First-principles data

formula; system; theory; remark; result
Si(100)-(2×1) surface with all dimers doubly occupied by F (one per dimer atom); one impact of a neutral 35 eV Ar atom, incident along the normal, aimed at a point 0.1 Å from the highest Si atom, on a line that passes 0.59 Å from F 1.5 Å above the top and 0.10 Å from Si at the top, slab at 0 K, depths below the host's highest atom, negative above it; r2SCAN molecular dynamics; one trajectory, not a mean; "depth of the projectile (at 33.1 fs) -1.64 Å; depth of the projectile (at 45.2 fs) -1.13 Å; depth of the projectile (at 70.8 fs) -0.71 Å; depth of the projectile (at 111.2 fs) -0.77 Å; depth of the projectile (at 186.1 fs) -1.93 Å; depth of the projectile (at 216.1 fs) -2.53 Å"
adsorbate-free W(110); one impact of a neutral 25 eV Ar atom, normal incidence, aimed 0.1 Å from the topmost W atom, impact parameters 0.10 Å to top-layer W and 1.48 Å to W lying 2.1 Å below the top, slab temperature 0 K, depth measured from the topmost host atom (negative above it); r2SCAN molecular dynamics; one trajectory, not a mean; "depth of the projectile (at 1.2 fs) -4.27 Å; depth of the projectile (at 7.1 fs) -3.62 Å; depth of the projectile (at 13 fs) -2.97 Å; depth of the projectile (at 19 fs) -2.32 Å; depth of the projectile (at 25.3 fs) -1.68 Å; depth of the projectile (at 29.6 fs) -1.45 Å"
adsorbate-free Pt(111); one impact of a neutral 6.8 eV Xe atom, incident angle 30° (0° = normal), undeflected path 1.53 Å from one Pt and 1.72 Å from a second, both in the top layer, sample at 0 K, depths referenced to the topmost host atom, negative outward; r2SCAN molecular dynamics; one trajectory, not a mean; "depth of the projectile (at 1.3 fs) -4.23 Å; depth of the projectile (at 24 fs) -3.61 Å; depth of the projectile (at 44.4 fs) -3.04 Å; depth of the projectile (at 65.1 fs) -2.48 Å; depth of the projectile (at 87.5 fs) -1.95 Å; depth of the projectile (at 92.8 fs) -1.87 Å"
pristine (-111) facet of m-HfO2; one impact of a neutral 25 eV Ar atom, incidence: normal, impact parameters: 0.80 Å (O, 1.2 Å deep) and 1.59 Å (Hf, 1.2 Å deep), slab temperature: 0 K, depth origin: topmost host atom, positive downward; r2SCAN molecular dynamics; one trajectory, not a mean; "depth of the projectile (at 36.4 fs) 0.35 Å; depth of the projectile (at 52.4 fs) 0.56 Å; depth of the projectile (at 101 fs) -0.40 Å; depth of the projectile (at 131 fs) -1.52 Å; depth of the projectile (at 146 fs) -2.09 Å; depth of the projectile (at 176 fs) -3.22 Å"